At the GGA-PBEsol level, CsSn₂F₅ (I4/mmm, tetragonal) shows an electron effective mass of 0.41 mₑ. According to GGA-PBEsol, KLi₂Ag₂NBr₂ (R3̄m, rhombohedral) has an electron effective mass of 0.22 mₑ.